Computed values

Calculations on TlInF2 (Amm2) with TASK yield a calculated min. direct gap of 3.210 eV.
With DFT-r2SCAN, we obtain for HfZnBi (I4/mmm) a mean atomic volume of 22 Å³ per atom.
With DFT-HSE06, we obtain for Ca2ScAgS4 (P2/m) a calculated electronic band gap of 1.6 eV.
Calculations on SrPdAs2O6 (R3m) with DFT-PBEsol (remark: doubtful) yield a static dielectric constant ε0 of 8.
Calculations on Fe5CoNi (Cm) (-4.5% biaxial strain in the (100) plane) with DFT-r2SCAN (remark: doubtful: two programs disagree under PBEsol) yield a cell parameter a of 9.708 angstrom and a longest Ni bond length in the first coordination shell of 3.128 angstrom.
With MACE-MPA-0 (machine-learned potential), we obtain for La2Au4Zn2AlGa (C222) (+3.6% shear strain between [100] and [010]) a total energy per atom referenced to zero strain of 2.238 meV atom⁻¹ and a tangential stress of 0.934 GPa.
Calculations on In2Al4N3As3 (P3m1) (+4.5% shear strain between [0001] and [1-100]) with WC yield a calculated electronic band gap of 0.0 eV.
Calculations on stannite Ag2ZnGeS4 with DFT-PBEsol yield a calculated electronic band gap of 0.5 eV. Experimentally, Ag2ZnGeS4 (I-42m) has a band gap of 2.5 eV (tetragonal).
Calculations on ScTlF6 (R-3) (on the lattice of InTlF6) with DFT-HSE06 yield a calculated min. direct gap of 6.252 eV.
With DFT-PBEsol, we obtain for Mg2ZnAl (Amm2) a DOS near EF (about ±0.2 eV) of 0.380 states/eV per atom, a Fermi velocity averaged over the Fermi surface of 9.200 10⁵ m/s, a Hill shear modulus of 25.79 GPa, a Young's modulus (Voigt–Reuss–Hill average) of 66.81 GPa, a ΔE relative to P63/mmc of -63.78 meV atom⁻¹ and a Voigt-Reuss-Hill Poisson ratio ν_VRH of 0.295.
Calculations on Cr3Te2Se2 (C2/m) (spins alternating (010) planes) with DFT-r2SCAN yield a mean atomic volume of 22 Å³ per atom.
Calculations on Pb3Zn3Se5Te (P3m1) with DFT-PBEsol yield a direction-averaged hole mass mh (harmonic mean) of 0.327 mₑ.